Simulation summary

With r²SCAN, we obtain for Ti3V2Sn3 in P63/mcm a magnetic moment per atom of 0.00 Bohr magnetons per atom.